Calculated properties

Crystal, Symmetry, Case, Theory, Remark, Result, observed
copper(I) hexafluoroantimonate (CuSbF₆), R-3, "neutral Sb-on-Cu antisite (Sb_Cu), 32 atoms per supercell", HSE03, -, net spin moment of the cell 3.016 μB; largest spin moment on one atom 0.815 μB, -
Li₂Cu₂TeO₆, C2/m, "neutral missing Cu atom (v_Cu), 33 atoms per supercell", DFT (PBEsol), -, net spin moment of the cell 1 μB; largest spin moment on one atom 0.523 μB, -
zirconium vanadate (ZrV₂O₇), Pa-3, "As atom occupying an O lattice site (As_O) (next to 1 V), 1 of 28 replaced", r2SCAN+D3(BJ)-ATM, -, net spin moment of the cell 1 μB; largest spin moment on one atom 0.386 μB, -
ScVO4, Cmcm, "Hf substituting for V, 1 in 6", vdW-DF-C09, -, net spin moment of the cell 1 μB; largest spin moment on one atom 0.274 μB, -
MgZn₆O₇, Cm, "neutral missing Zn atom (v_Zn) (site 4 of 6), 28 atoms per supercell", DFT (r2SCAN), -, net spin moment of the cell 2 μB; largest spin moment on one atom 0.389 μB, -
wurtzite CdS, P63mc, "Fe substituting for Cd, 1 in 18", DFT (LDA), "doubtful: the moment doesn't fit the electron count, so bands are partly filled on this k-mesh", net spin moment of the cell 4.198 μB; largest spin moment on one atom 3.360 μB, -
HMnOCl, Cmc2₁, "neutral Mn-on-Cl antisite (Mn_Cl), 32 atoms per supercell", DFT (r2SCAN), -, net spin moment of the cell 4 μB; largest spin moment on one atom 4.377 μB, -
RuIr₃Co₃, P6₃/m, "Cu atom occupying a Ru lattice site (Cu_Ru), 1 of 4 replaced", DFT (r2SCAN), doubtful, net spin moment of the cell 28.68 μB, -
ordered AlP₀.₇₅As₀.₂₅, Pmm2, "Ge atom occupying an Al lattice site (Ge_Al) (next to 4 P), 1 of 16 replaced", DFT (PBEsol), "doubtful: the moment doesn't fit the electron count, so bands are partly filled on this k-mesh", net spin moment of the cell 0.701 μB; largest spin moment on one atom 0.085 μB, -
BeZn3O4, Pmn21, "Ag substituting for Zn (site 1 of 2), 1 in 12", r2SCAN+D4, -, net spin moment of the cell 1 μB; largest spin moment on one atom 0.327 μB, -
RbNaPtF₆, P312, "neutral H at an interstitial site (Hᵢ), 27 atoms per supercell", rev-vdW-DF2, -, net spin moment of the cell 1 μB; largest spin moment on one atom 0.607 μB, -
Y2MnSnO6, R3, "neutral O vacancy (site 2 of 2), 40-atom cell", DFT (r2SCAN), -, net spin moment of the cell 20 μB; largest spin moment on one atom 4.311 μB, -
ScMnF5, C2/c, "In substituting for Mn, 1 in 4", r2SCAN+rVV10, -, net spin moment of the cell 16 μB; largest spin moment on one atom 4.360 μB, -
CaIn₂SnO₆, R3, "neutral missing In atom (v_In) (site 1 of 2), 30 atoms per supercell", optPBE-vdW, -, net spin moment of the cell 3 μB, -
iron (Fe), Fm-3m, -, DFT (PBEsol), doubtful, net spin moment of the cell 3.425 μB; largest spin moment on one atom 1.290 μB, "Fe (γ (fcc)): ordered moment = 0.7 μB (for Fe, precipitates in fcc copper, 1.5-4.6 K, neutron diffraction)"
ordered Ba₀.₅Sr₀.₅Te, R3m, "neutral missing Te atom (v_Te) (site 2 of 2), 28 atoms per supercell", DFT (PBEsol), "doubtful: the moment doesn't fit the electron count, so bands are partly filled on this k-mesh", net spin moment of the cell 0.750 μB; largest spin moment on one atom 0.023 μB, -